DFT results

According to GGA-PBEsol, ScTa2C3 (space group I4/mmm) has an energy of formation of -0.74 eV/atom.